{"formula": "MgCl2 surface with (10-14) orientation", "case": "reaction Mg(DME)* + 2 Cl* → Mg vacancy + MgCl2(DME)(g) (DME = 1,2-dimethoxyethane) at a top Mg atom (originally bonded to 5 Cl), periodic surface cell, 1.56 nm² in area", "xc": "ωB97M-V//r²SCAN+rVV10", "remark": "not checked against measurements", "E_des(etch product) [eV]": 2.96}
{"formula": "tetragonal titanium trialuminide (Al3Ti)", "sg": "I4/mmm", "case": "aluminum-on-titanium-site plus titanium monovacancy pair, TiAl3 prototype, Pearson symbol tI8", "xc": "RPBE", "remark": "the same calculation in r2SCAN missed its lab check on diffusion in compounds", "basal-plane migration energy [eV]": 3.01, "activation energy for diffusion in the basal plane (formation + migration), stoichiometric crystal at 300 °C [eV]": 5.44, "basal-plane migration barrier relative to the lowest metastable state on the path [eV]": 2.84, "c-axis migration barrier [eV]": 3.98, "E_a of diffusion along [001], formation energy included, stoichiometric material at 300 °C [eV]": 6.41, "migration barrier along the c axis relative to the lowest metastable state on the path [eV]": 3.82}
{"formula": "Al", "sg": "Fm-3m", "case": "Mg on Al's site next to a vacancy of Al, in the lowest form on its migration path", "xc": "DFT-r2SCAN", "remark": "a rival form or path lies close; the same calculation in PBEsol missed its lab check", "minimum principal component of the elastic dipole tensor (positive = expansive) [eV]": 0.6, "second-largest principal component of the elastic dipole tensor (positive if the defect expands the lattice) [eV]": 0.8, "elastic dipole tensor, max. principal value (> 0 for expansion) [eV]": 0.8}
{"formula": "gas-phase reaction Si(OCH3)3(CH2CH2CH3) + cyclo[NHSiH2NHSiH2] → Si(OCH3)2(CH2CH2CH3)(cyclo[NSiH2NHSiH2]) + CH3OH", "case": "second reactant: a molecular model of a silazane ring of two Si; surface modeled: silicon nitride", "xc": "ωB97X-D3(BJ)", "remark": "a structure keeps a stray imaginary mode", "activation entropy at 298 K and 1 bar relative to the separated reactants on the singlet surface [J/(mol K)]": -212.0, "vibrational zero-point component of Δ‡H on the singlet PES referenced to the separated reactants [kJ mol⁻¹]": -1.7}
{"formula": "I⁻ + SiBr3⁺ ion-pair channel of gas-phase SiBr3I under electron impact", "xc": "B2GP-PLYP-D3(BJ)//ωB97X-D3(BJ)", "remark": "not checked against measurements", "thermochemical reaction threshold ΔE(0 K) [eV]": 7.60}
{"formula": "α-quartz silica", "case": "F_O–F_O pair, charge +1, spin 1/2, about C1 symmetry, nucleus: O with 2 Si at 1.58 to 1.64 Å, 3.38 Å from the atom with the most spin", "xc": "r²SCAN on HSE06 geometries", "remark": "this charge is never the stable one; in a test radical the isotropic part was over 25% off the all-electron value", "a_iso(¹⁷O) [MHz]": -61.2, "electron–nuclear dipolar coupling constant T for ¹⁷O (A∥ = A_iso + 2T) [MHz]": -5.74}
{"formula": "1T-SnS2 monolayer, free-standing, with one top-side S point vacancy and one Hf atom", "case": "adsorption site on approach from below", "xc": "r²SCAN+rVV10", "remark": "this method missed its lab check", "Δz from the sheet mid-plane (positive upward) [angstrom]": -2.28}
{"formula": "hydroxylated α-Al2O3(0001), with 15.3 bridging OH per nm²", "case": "F atom (in C2F3O2; bonded to C; accepting an H bond from O; one of 3 alike) of the adsorbed product of the step OH* + CF3COOH → O2CCF3* + H2O, coverage 0.73 per nm²", "xc": "HSE06 ΔSCF on r²SCAN+rVV10 geometries", "remark": "its lab check passed, but had no case like this; the product may have lower forms", "F 1s BE (vs. E_vac of the adsorbate-free surface, one-point calibration to experiment) [eV]": 692.54}
{"formula": "CH3C(O)O/Mo(111)", "xc": "rev-vdW-DF2", "remark": "this method missed its lab check", "formation energy relative to CH4(g), H2O(g) and H2(g) [eV]": -0.02}
{"formula": "tetragonal hafnium silicate (HfSiO4)", "sg": "I4_1/amd", "case": "Cl_O defect, using elemental reference phases for the atomic chemical potentials", "xc": "rev-vdW-DF2 with HSE06 band edges", "remark": "not converged with the cell's size; not checked against measurements", "ΔH_f (E_F = E_VBM + E_g/2) [eV]": 5.06, "most stable charge state with the Fermi level at midgap [e]": 1}
{"formula": "clean W(110)", "case": "reaction Mo(MeCp)(CO)2(NO) → O* + C8H7MoNO2* (Mo(MeCp)(CO)2(NO) = dicarbonyl(methylcyclopentadienyl)(nitrosyl)molybdenum) at a full inhibitor layer of acetylacetone (enol) (bound by Hacac → C5H7O2* + ½ H2; 2.7 per nm²), lateral cell area 1.48 nm², under 10 Pa of gas", "xc": "transition-state theory on optB88-vdW//r²SCAN+rVV10", "remark": "not checked against measurements; a spectator ligand has slipped on or left its metal; from a constrained structure, not a true saddle; the top may be a constrained point on the way into the layer; with estimated vibrations", "log10 of the reverse rate constant in s⁻¹ at 250 °C": -2.7}
{"formula": "Cu2O(100) with 5.6 bridging OH/nm² (model of native copper oxide)", "case": "reaction Ru(tmm)(CO)3 → Ru(tmm)(CO)2* + CO (Ru(tmm)(CO)3 = tricarbonyl(trimethylenemethane)ruthenium) at a full inhibitor layer of butylphosphonic acid (bound by BuPO3H2 + OH* → PC4H10O3* + H2O; 5.6 per nm²), less one molecule per cell,, lateral cell area 1.43 nm², under 10 Pa of gas", "xc": "transition-state theory on r²SCAN+rVV10", "remark": "not checked against measurements; a structure isn't fully relaxed; a surface atom is drawn up, over an unknown barrier; from a constrained structure, not a true saddle; the final products' energy is unknown; the reference layer relaxed to a lower form; with estimated vibrations", "log10 of the net rate per site in s⁻¹ at 150 °C, ignoring competing reactions": -36.9, "log10 of the net rate per site in s⁻¹ at 250 °C, ignoring competing reactions": -30.1, "log10 of the net rate per site in s⁻¹ at 350 °C, ignoring competing reactions": -25.4}